Compound & Space group & Method & Remark & E$_{mix}$ (ref. Cs$_2$ScTlCl$_6$ and Rb$_2$ScTlCl$_6$, both Fm-3m) [meV atom⁻¹] \\
\hline
Cl$_6$CsRbScTl & F-43m & PBEsol & doubtful: the cell and its end members may not have kept one structure & 0.081 \\